Simulation summary

RPBE at r2SCAN's lattice run on GaN, nitrogen-germanium pair (Nᵢ–Ge(Ga)), charge 0, Cs symmetry, local vibrational mode: the 2nd highest of 5, mostly of atoms other than the defect's N finished: harmonic frequency = 911 1/cm
RPBE ΔSCF on r2SCAN+rVV10 geometries run on clean Ru(0001) surface, N atom (in C4H12N2Ti; bonded to 2 C and Ti, and to Ru of the surface) of the adsorbed product of the step Ti(NMe2)3* → Ti(NMe2)2* + NMe2* (earlier: Ti(NMe2)4 dissociates at its bond to NMe2), coverage 0.99 per nm² (remark: its lab check passed, but had no case like this; the product may have lower forms) finished: E_B(N 1s) (E_F = 0, calibrated to one experimental line) = 398.37 eV
LAK on r2SCAN geometries run on low-density amorphous InGaZnO₄ (4.75 g/cm³), Ga atom (neighbours O at 1.83, 1.88 and 1.93 Å; H at 1.53 Å; nearest metal In at 2.99 Å; 1.53 Å from the defect) at an O vacancy holding two H (charge 0; as two H on metals; the missing O was bonded to 1 In, 1 Ga and 1 Zn; nearest metals Ga at 2.0 Å, Zn at 2.2 Å, In at 2.2 Å, Ga at 3.0 Å and Zn at 3.7 Å) (remark: such values missed their lab check; a learned potential made the glass) finished: ⁷¹Ga quadrupolar coupling constant C_Q = -30.8 MHz, EFG tensor asymmetry = 0.29
r2SCAN+rVV10 run on H-covered Al(100) at a coverage of 0.8 H atoms/nm², starting from the clean surface, 1.27 nm² cell (remark: this method missed its lab check on level shifts) finished: WF = 4.41 eV, work function change relative to the unmodified surface = -0.01 eV
PBE0-D3(BJ) run on gaseous Al(CH2tBu)Cl2 finished: Al-C bond distance, center to ligand = 1.941 Å, Al-Cl bond distance, center to ligand = 2.096 Å, IAO net atomic charge on the central aluminum atom = 1.03 e, QTAIM charge on the central Al = 2.33 e
HSE06-D3(BJ) on r2SCAN+rVV10 geometries run on one Ar atom on free-standing monolayer 1H-MoS2 with one Mo vacancy (remark: r2SCAN+rVV10 missed its lab check on the few such cases measured) finished: E(physisorbed system) − E(clean surface) − E(free adsorbate) = -0.126 eV
r2SCAN-D4//ωB97X-D3(BJ) run on the gas-phase dissociation Ir(hfac)(CO) → Ir(hfac) + CO, hfac: hexafluoroacetylacetonato (remark: not checked against measurements) finished: bond dissociation energy D_0 = 3.29 eV
PBEsol ΔSCF on r2SCAN+rVV10 geometries run on bare RuAl(110) surface, O atom (bonded to C, and to Al and Ru of the surface) of intact adsorbed hexafluoroacetylacetone (enol), coverage 1.00 per nm² (remark: not checked against measurements) finished: core-level O 1s binding-energy shift (relative to O bonded to C in gaseous Hhfac, after adding the adsorbate-free surface's work function) = -2.46 eV